Calculated properties

Task: estimate the r2SCAN result for F on O's site next to a vacancy of Ge in alpha-quartz GeO2 (P3121) (in its lowest form at each charge) (remark: its two charges lie on unlike sites or axes; not checked against measurements).
Answer: acceptor ionization energy (0/-) 2.02 eV, linear pressure coefficient of ε(0/-1) − E_VBM -16 meV/GPa and d[EC − ε(0/-1)]/dP 57 meV/GPa

Task: estimate the DD-r2SCAN result for a silicon dopant on a hafnium site (Si_Hf) in monoclinic HfO2 (total magnetization (μB): 1 for q = +1, 0 for q = 0).
Answer: ε(+/0) − Ev 1.14 eV and donor ionization energy (+/0) 5.44 eV

Task: estimate the HSE06 result for an iron dopant on a molybdenum site (Fe_Mo) in molybdenite (MoS2) (P6_3/mmc) (remark: less sure for a partly filled d or f shell; a charge may not be stable; this method missed its lab check).
Answer: acceptor ionization energy (0/-) 0.74 eV, Ec − ε(0/-) 0.71 eV, ε(-/2-) − Ev 0.86 eV and Ec − ε(-/2-) 0.59 eV

Task: estimate the HSE06 result for a silicon self-interstitial (Si_i) in 4H-SiC (most favourable atomic arrangement for each defect charge) (remark: one charge would lose its carrier to a band; not checked against measurements).
Answer: ε(0/2-) − Ev 3.16 eV, linear pressure coefficient of ε(0/-2) − E_VBM 19 meV/GPa and d[EC − ε(0/-2)]/dP -17 meV/GPa

Q: What does r2SCAN+rVV10 with HSE06 band edges give for Ni on W's site in 2H-WSe2 (P63/mmc) (remark: less sure for a partly filled d or f shell; this method missed its lab check)?
A: The ε(+/0) − Ev is 0.17 eV, the donor ionization energy (+/0) is 1.33 eV, the acceptor ionization energy (0/-) is 0.71 eV and the Ec − ε(0/-) is 0.80 eV.

Task: estimate the DD-r2SCAN result for a vacancy on the gallium sublattice (V_Ga) in beta-Ga2O3 (on Ga bonded to 4 O at 1.84 Å on average, magnetization 2 μB per cell at charge -1 and 1 μB per cell at charge -2, not the lowest-energy form at charge -2) (remark: one charge is never the lowest (negative U)).
Answer: ε(-/2-) − Ev 3.06 eV and Ec − ε(-/2-) 2.48 eV

Task: estimate the HSE06 result for a sulfur dopant on an oxygen site (S_O) in tetragonal ZrO2 (P4_2/nmc) (remark: the host's gap may be too narrow).
Answer: ε(2+/0) − Ev 2.63 eV and Ec − ε(2+/0) 3.11 eV

Task: estimate the HSE06 result for the vacancy–phosphorus complex (V_N–P_Si) in β-Si3N4 (most favourable atomic arrangement for each defect charge) (remark: its two charges lie on unlike sites or axes; not checked against measurements).
Answer: ε(0/3-) − Ev 4.23 eV, linear pressure coefficient of ε(0/-3) − E_VBM 27 meV/GPa and d[EC − ε(0/-3)]/dP -13 meV/GPa

Task: estimate the G0W0 from r2SCAN + r2SCAN relaxation energies result for a zinc dopant on a zirconium site (Zn_Zr) in orthorhombic ordered Hf0.5Zr0.5O2 (Cmmm) (remark: the host's gap may be too narrow; the carriers probably lie mostly on the host's atoms; a doubtful quasiparticle; not converged with the cell's size; not checked against measurements).
Answer: ε(3+/2+) − Ev 0.20 eV

Task: estimate the r2SCAN+rVV10 with HSE06 band edges + a hydrogenic model with r2SCAN's band mass result for hydrogen at an interstitial site (H_i) in InSb-I (remark: an unsure finite-size correction; spin-orbit coupling matters here, and is left out; this method missed its lab check).
Answer: ε(+/0) − Ev 0.36 eV and donor ionization energy (+/0) 0.00 eV

Q: What does G0W0 from r2SCAN + r2SCAN relaxation energies give for tantalum at an interstitial site (Ta_i) in zinc-blende Ge0.5Si0.5 (remark: a lower state may be missing; spin-orbit coupling matters here, and is left out; less sure for a partly filled d or f shell; not converged with the cell's size; not checked against measurements)?
A: The ε(+/0) − Ev is 0.58 eV.

Q: What does DD-RSH-CAM give for a barium dopant on a gallium site (Ba_Ga) in rhombohedral GaInZnO4 (R3m) (remark: a lower state may be missing; the carriers may be the host's own; a charge may not be stable; the host's gap may be too wide; this method missed its lab check)?
A: The ε(+/0) − Ev is 0.23 eV and the donor ionization energy (+/0) is 4.24 eV.

Task: estimate the HSE06 result for the boron–aluminum complex (B_C–Al_C) in cubic diamond (C) (most favourable atomic arrangement for each defect charge).
Answer: ε(+/0) − Ev 0.03 eV, linear pressure coefficient of ε(+1/0) − E_VBM 2 meV/GPa and d[EC − ε(+1/0)]/dP 4 meV/GPa

Q: What does HSE06 give for the fluorine–fluorine complex (F_O–F_O) in sapphire (Al2O3) (most favourable atomic arrangement for each defect charge) (remark: the pair may not be bound; its two charges lie on unlike sites or axes; not checked against measurements)?
A: The ε(2+/0) − Ev is 6.63 eV, the linear pressure coefficient of ε(+2/0) − E_VBM is 20 meV/GPa and the d[EC − ε(+2/0)]/dP is 31 meV/GPa.

Q: What does DD-r2SCAN give for the vacancy–tin complex (V_N–Sn_Ga) in wurtzite GaN (total magnetization (μB): 1 for q = +1, 0 for q = 0)?
A: The ε(+/0) − Ev is 2.87 eV and the donor ionization energy (+/0) is 0.82 eV.

Task: estimate the r2SCAN with HSE06 band edges + a hydrogenic model with r2SCAN's band mass result for an antimony dopant on an indium site (Sb_In) in w-InN (remark: an unsure finite-size correction; this method missed its lab check).
Answer: ε(2+/+) − Ev 0.66 eV, Ec − ε(2+/+) 0.02 eV, ε(+/0) − Ev 0.67 eV and donor ionization energy (+/0) 0.01 eV

Task: estimate the HSE06 result for a cerium dopant on a tungsten site (Ce_W) in tungstenite (WS2) (P6_3/mmc) (remark: less sure for a partly filled d or f shell; not checked against measurements).
Answer: ε(-/2-) − Ev 0.75 eV and Ec − ε(-/2-) 0.84 eV

Q: What does HSE06 give for free-standing InSe monolayer with P at the In site (remark: such values missed their lab check)?
A: The acceptor ionization energy (0/-) is 2.48 eV, the Ec − ε(0/-) is -0.21 eV, the position of the 0/-1 defect transition level relative to E_vac is -3.95 eV, the ε(-/2-) − Ev is 2.59 eV, the Ec − ε(-/2-) is -0.32 eV and the position of the -1/-2 defect transition level relative to E_vac is -3.85 eV.